First-principles data

MACE-MPA-0 (machine-learned potential) run on trigonal Mg2SnS4 (space group P-3m1) finished: K0 = 48 GPa